ordered Sc2Zr0.5Ti0.5O in P-6m2 (1 + 1 superlattice) was studied in SevenNet-l3i5 (machine-learned potential) (remark: doubtful: it relaxed to a cell whose proportions differ from the given one's by over 8%), where its arithmetic mean of the Voigt and Reuss shear moduli equals 27.77 GPa, its polycrystalline Young's modulus (Hill) equals 79.01 GPa, its ω_max(Γ) of the simulation cell equals 551.6 1/cm and its Poisson's ratio νH in the Hill approximation equals 0.423. Within DFT-PBEsol, B82-Zr2Al in P63/mmc is found to have a mean atomic volume of 20.0 Å3/atom.